{"compound": "F-terminated amorphous HfO2 (6.7 F nm⁻²)", "system": "F atom (bonded to H, and to Hf of the surface; donating an H bond to F) of intact adsorbed HF, surface coverage 0.84 nm⁻²", "method": "r2SCAN on r2SCAN+rVV10 geometries", "remark": "one small patch, and a learned potential made the glass; the surface is metastable, as it has a lower form; at best metastable, as a reacted form is lower; a bond of the surface opens", "Bader charge of F (ground state) [e]": -0.77, "Bader charge of F (with the core hole, counting its charge) [e]": 0.01, "adsorbate's gain of Bader electrons with the core hole (which overstates the charge transfer)": 0.19}
{"compound": "amorphous indium gallium zinc oxide with an atomic ratio of In:Ga:Zn = 1:3:6", "system": "O atom (bonded to 2 Ga and 2 Zn; 3.55 Å from the defect) at interstitial H (charge -1; as a hydroxyl; nearest metals Ga at 2.3 Å, Zn at 2.3 Å, Zn at 2.6 Å, Zn at 2.7 Å and Zn at 2.8 Å)", "method": "LAK on r2SCAN geometries", "remark": "such values missed their lab check; a learned potential made the glass; metals trap two of the electrons, and in HSE06 such forms are almost never as stable as charge +1", "quadrupole coupling C_Q of ¹⁷O [MHz]": -2.06}
{"compound": "bare Ti(0001)", "system": "reaction H2O → OH* + H* (dissociative adsorption), 1.19 nm² cell", "method": "transition-state theory on RPBE//r2SCAN+rVV10", "remark": "r2SCAN+rVV10 missed its lab check on barriers; its electronic state is in doubt; r2SCAN+rVV10's magnetism here may be an artefact", "log10 of the rate constant of crossing the barrier in s⁻¹ (from the adsorbed state, 100 °C)": 9.8, "log10 of the rate constant of crossing the barrier in s⁻¹ (from the adsorbed state, 200 °C)": 10.2, "log10 of the rate constant of crossing the barrier in s⁻¹ (from the adsorbed state, 300 °C)": 10.5, "log10 of the rate constant of crossing the barrier in s⁻¹ (from the adsorbed state, 400 °C)": 10.7}
{"compound": "adsorbate-free amorphous Al2O3", "system": "ligand transfer O* + TiF4 → O-TiF3* + F*, which hands F to a top Al atom (originally bonded to 3 O), surface unit cell of 1.11 nm²", "method": "ωB97M-V//r2SCAN+rVV10", "remark": "not checked against measurements; one patch of a glass that a learned potential made", "adsorption energy before reaction (negative if bound) [eV]": -2.62}
{"compound": "aqueous Hf–N bond cleavage by H2O2 (O–O bond intact) in the Hf(OH)3-NHHf(OH)3 cluster model of an oxidized hafnium nitride surface", "system": "3 additional explicit water molecules, 1 M etchant, pathway in which the metal first binds the incoming group", "method": "ωB97M-V/SMD//B3LYP-D4", "remark": "this method missed its lab check; includes the metal's uptake of water; the metal may hold too few waters; forms with a further bridge, which can be much lower, were left out", "Gibbs energy of the first transition state relative to the separated reactants (Hf-O forms, 25 °C) [kJ/mol]": -141.8, "Gibbs energy of the second intermediate relative to the separated reactants (with the bond whole and a new group other than water on the metal, 25 °C) [kJ/mol]": -189.9, "Gibbs energy of the third intermediate relative to the separated reactants (with the bond whole and a new group other than water on the metal, 25 °C) [kJ/mol]": -189.5, "Gibbs energy of the fourth transition state relative to the separated reactants (Hf-N breaks, 25 °C) [kJ/mol]": -121.3}
{"compound": "amorphous SiO2 with 4.1 OH per nm²", "system": "band of the bend of OH bonded to Si (mixed with the motion of the slab's own bonds; Si-O stretch of OH bonded to Si; the 2nd highest in wavenumber of 3 such; one mode per cell) at the reacting site before the step O-H* + SiMe3(OEt) → O-SiMe2(OEt)* + CH4, 1.5 nm² cell", "method": "GGA-PBEsol", "remark": "such values missed their lab check in r2SCAN+rVV10; one small patch, and a learned potential made the glass; less sure, as it couples to atoms that were held", "harmonic wavenumber [cm-1]": 853}
{"compound": "the reaction CH4* → CH3* + H* on Al-terminated NiAl(100)", "method": "optB88-vdW//rev-vdW-DF2", "remark": "not checked against measurements", "reaction energy (each species adsorbed separately) [eV]": -0.73}
{"compound": "CH3O(ads) on O-precovered Rh(111) with an O areal density of 11.9 × 10^14 cm⁻²", "system": "1.01 nm² surface supercell", "method": "rev-vdW-DF2", "remark": "this method missed its lab check on clean surfaces", "formation energy (against CH4(g), H2O(g) and H2(g)) [eV]": 1.65, "change in adsorption energy from the clean surface (positive if weaker) [eV]": 0.82}
{"compound": "Sb2Te3", "system": "Sb PKA, tetradymite-type (R-3m), 6-fold Te coordination of the PKA, 140 atoms, 0 K, r2SCAN+rVV10 lattice constants, PKA direction [-0.84 1 -0.16 -0.28] in four-index hexagonal notation, 14° from the nearest PKA→neighbour bond vector, passing 0.8 Å from the Te atom 3.1 Å along its path, one run with E_PKA = 10.9 eV", "method": "r2SCAN molecular dynamics", "distance of the struck atom from its site (at 863.25 fs) [Å]": 0.39}
{"compound": "gaseous TaI3", "system": "name: tantalum triiodide", "method": "G0W0@ωB97X-D3(BJ)//ωB97X-D3(BJ)", "remark": "not checked against measurements; a ground state's spin is unsure", "binding energy of occupied level 1 (counted from the highest, with levels of like energy grouped) [eV]": 7.1, "binding energy of occupied level 2 (counted from the highest, with levels of like energy grouped) [eV]": 8.3, "binding energy of occupied level 3 (counted from the highest, with levels of like energy grouped) [eV]": 9.8, "binding energy of occupied level 4 (counted from the highest, with levels of like energy grouped) [eV]": 10.2, "binding energy of occupied level 5 (counted from the highest, with levels of like energy grouped) [eV]": 10.5, "binding energy of occupied level 6 (counted from the highest, with levels of like energy grouped) [eV]": 10.6}
{"compound": "β-Si3N4(0001) with NH2 and NH coverages of 6.0 and 6.0 nm⁻²", "system": "band of the antisymmetric C-H stretch of CH2 bonded to two C (one mode per cell) at the reacting site after the step Ru(chd)(CO)3 → Ru(chd)(CO)2* + CO (chd = 1,3-cyclohexadiene), 1.5 nm² supercell", "method": "r2SCAN+rVV10", "remark": "not checked against measurements; the product may have lower forms", "infrared intensity (per cell, field normal to the surface) [km/mol]": 13}
{"compound": "gas-phase dissociative ionization e⁻ + Y(OMe)3 → Y(OMe)2 + OCH3⁺ (rearranged) + 2 e⁻", "method": "CCSD(T)//ωB97X-D3(BJ)", "remark": "not checked against measurements", "thermochemical threshold energy at 0 K [eV]": 11.95}
{"compound": "the reaction Al(CH3CH(CH2)CH3)* + H* → Al* + CH3CH(CH3)CH3* on Al/Ru-terminated RuAl(110)", "method": "optB88-vdW//rev-vdW-DF2", "remark": "this method puts whole depositions too far uphill", "reaction energy (each species adsorbed separately) [eV]": 0.20}
{"compound": "amorphous ternary oxide containing indium and zinc in a mole ratio of 1 to 5", "system": "In atom (bonded to 5 O; 3.08 Å from the defect) at an O vacancy holding two H (charge 0; as two H on metals; the missing O was bonded to 4 Zn; nearest metals Zn at 1.7 Å, Zn at 2.0 Å, Zn at 2.1 Å, Zn at 2.6 Å and In at 3.1 Å)", "method": "HSE06 on r2SCAN geometries", "remark": "such values missed their lab check, which had only other elements; a learned potential made the glass", "quadrupole coupling C_Q of ¹¹⁵In [MHz]": -200}
{"compound": "the reaction CHCHCHCHCHCH* → 2 CHCHCH* on Ir(100)", "method": "optB88-vdW//rev-vdW-DF2", "remark": "the same calculation in rev-vdW-DF2 missed its lab check", "activation barrier from the adsorbed reactant [eV]": 1.31}
{"compound": "gaseous CHF2Cl", "system": "name: chlorodifluoromethane", "method": "binary-encounter-Bethe (BEB) theory on G0W0 levels//ωB97X-D3(BJ)", "remark": "not checked against measurements", "total electron-impact ionization cross section at 15 eV [Å²]": 0.407, "total electron-impact ionization cross section at 20 eV [Å²]": 1.61, "total electron-impact ionization cross section at 30 eV [Å²]": 3.96, "total electron-impact ionization cross section at 50 eV [Å²]": 6.34, "total electron-impact ionization cross section at 70 eV [Å²]": 7.16, "total electron-impact ionization cross section at 100 eV [Å²]": 7.35}